Calculated properties

Within ωB97X-D3(BJ), gaseous Mo(NtBu)2Cl2⁻ (doublet, anion of: bis(tert-butylimido)dichloromolybdenum) is found to have a highest Hirshfeld spin population on one tert-butylimido ligand of 0.01 and a per-atom Cl Hirshfeld spin population of 0.08.